DFT results

crystal  space group  system  functional  remark  result
clean Rh(111)  -  Si atom (in C4H13NSi2; bonded to N and 3 C) of reacted SiMe3(NHSiMe3) (split into C4H13NSi2 (on Rh) and 2 × CH3 (on Rh)), coverage 1.01 per nm²  r2SCAN on r2SCAN+rVV10 geometries  other products may be lower  ground-state QTAIM charge of Si 2.85 e
isolated neutral Si–Ga atom pair  -  lowest electronic state found  scalar-relativistic r2SCAN  -  HOMO energy at 1.1 Å -6.45 eV; HOMO energy at 1.2 Å -6.19 eV; HOMO energy at 1.3 Å -5.94 eV; HOMO energy at 1.4 Å -5.69 eV; HOMO energy at 1.5 Å -5.47 eV; HOMO energy at 1.6 Å -5.27 eV
compacted amorphous SiO$_{2}$  -  reaction Si-O + H2O → Si-OH + H-O of one molecule with one Si-O bond, at one 1.62 Å bond picked as typical, with the attacked Si bonded to 4 O, and the leaving O to 2 Si at an angle of 137° to the bond, before the molecule comes  r2SCAN+rVV10  the glass is a bond-switching model  q$_{Bader}$(attacked Si) 3.27 e; Bader charge on the leaving O atom -1.63 e
GaN (P63mc) with Mg on 2.78% of the Ga sites (1.2×10²¹ cm⁻³)  -  periodic array of neutral dopants, at the undoped r2SCAN lattice, no spin-orbit coupling  TASK on r2SCAN geometries  the same calculation in HSE06 missed its lab check  computed band gap change of the undoped host at the same hole concentration in a jellium background 0.035 eV; optical band gap widening (undoped host, same hole concentration, jellium background) 0.312 eV; optical effective mass of the undoped host with the same number of holes in a jellium background 1.40 m0; unscreened plasma energy E$_{p}$ of the host crystal with the same hole density compensated by jellium instead of dopant ions 1.10 eV
isolated neutral O–Te atom pair  -  lowest electronic state found, head-on collision, by centre-of-mass energy  scalar-relativistic Hartree-Fock  not checked against measurements  closest-approach distance at 1000 eV 0.4738 angstrom; closest-approach distance at 3000 eV 0.3057 angstrom
gas-phase reaction InEt2(hmds) + NH3 → InEt(NH2)(hmds) + C2H6  -  hmds: bis(trimethylsilyl)amido  PBE0-D3(BJ)  not checked against measurements  reaction enthalpy change, ΔH$_{rxn}$ (298 K) -34.6 kJ mol⁻¹; reaction entropy at 298 K and 1 bar 7 J/(mol K)
solid Mn(C5H4tBu)2  -  molecular crystal, space group P21/c, 2 formula units per primitive cell  r2SCAN+rVV10//rev-vdW-DF2  the same calculation in rev-vdW-DF2 missed its lab check on differences between like compounds  sublimation energy at 0 K without ZPE 115.9 kJ mol⁻¹; heat of sublimation at 298 K (approximated as static energy − 2RT) 111.0 kJ mol⁻¹
F-loss channel forming RhOF⁻ in DEA to gaseous RhOF$_{2}$  -  -  B2GP-PLYP-D3(BJ)//ωB97X-D3(BJ)  not checked against measurements  thermochemical onset at 0 K 0.79 eV
clean Cu(111)  -  reaction HfCl4 → HfCl3* + Cl* at a full inhibitor layer of butyl(dimethylamino)dimethylsilane (bound by SiMe2(nBu)(NMe2) → SiC8H20N* + ½ H2; 1.3 per nm²), 1.48 nm² cell  r2SCAN+rVV10  -  reacting Hf···Cl separation at the transition state 3.61 angstrom; reacting Hf···Cu separation at the transition state 3.74 angstrom; reacting Cl···Cu separation at the transition state 2.32 angstrom
AlN(10$\bar{1}$0) slab whose top Al atoms each carry one NH$_{2}$ and whose top N atoms each carry one H  -  reaction N-AlMe2* + H → N-AlMe(CH2)* + H2 (hydrogen abstraction by a radical; following N-H* + AlMe3 → N-AlMe2* + CH4; the grafted Al is bonded to one N and one NH2 of the surface), 0.93 nm² cell  RPBE//r2SCAN+rVV10  not checked against measurements  activation energy from the adsorbed state 0.08 eV; TS energy relative to isolated reactants 0.16 eV; backward activation energy from the adsorbed product complex 0.50 eV; overall energy barrier including desorption (largest rise from any state to a subsequent one) 0.16 eV
a-In–Ga–Zn–O with cation ratio In:Ga:Zn = 1:1:2  -  In atom (neighbours O at 2.09, 2.11, 2.16, 2.20 and 2.21 Å; nearest metal In at 3.03 Å; 6.34 Å from the defect) at an O vacancy holding one H (charge 0; as H on metal; the missing O was bonded to 2 Ga and 1 Zn; nearest metals In at 1.9 Å, Zn at 2.2 Å, Ga at 2.7 Å, In at 3.0 Å and Ga at 3.1 Å)  r2SCAN  not checked against measurements; a learned potential made the glass; it may ionize in a larger cell; this method's Ga and In couplings were 30 to 70% too small in two measured radicals; the isotropic part lacks core polarization; this form is never the stable one in HSE06  a$_{iso}$(¹¹⁵In) 67.3 MHz; ¹¹⁵In hyperfine interaction along the principal axis of weakest coupling 66.8 MHz; ¹¹⁵In HFCC (intermediate-magnitude principal component) 66.8 MHz; ¹¹⁵In hyperfine coupling tensor principal component (largest in magnitude) 68.2 MHz
the gas-phase dissociation SiF3(acac) → SiF3 + acac  -  acac: acetylacetonato  B2GP-PLYP-D3(BJ)//ωB97X-D3(BJ)  not checked against measurements  bond dissociation energy D_0 4.79 eV
a 3-atom Ta cluster on bare α-Al2O3(0001)  -  unreacted with the surface  r2SCAN+rVV10  this method missed its lab check  energy of the heaped or upright form less the flat-lying form 2.40 eV
adsorbate reaction H$_{2}$* + O* ⟶ OH* + H* on the (110) surface of molybdenum  -  -  RPBE//rev-vdW-DF2  not checked against measurements  reaction energy with each species adsorbed separately 0.15 eV
the gas-phase dissociation AlH(vinyl) → Al(vinyl) + H  -  -  CCSD(T)//ωB97X-D3(BJ)  not checked against measurements  bond dissociation energy D_0 1.93 eV
Sc-Pt-Ga compound ScPtGa  Pnma, no. 62  r2SCAN structure, axes b < a < c  r2SCAN+SOC + Boltzmann transport with a constant mean free path  not checked against measurements  transverse orbital magnetoresistance ratio averaged over three axes for field times mean free path of 100 T nm 2.3 %; transverse orbital magnetoresistance ratio averaged over three axes for field times mean free path of 1000 T nm 54 %; orbital Δρ$_{∥}$/ρ$_{0}$ averaged over three axes at Bℓ = 100 T·nm 0.74 %; orbital Δρ$_{∥}$/ρ$_{0}$ averaged over three axes at Bℓ = 1000 T·nm 13 %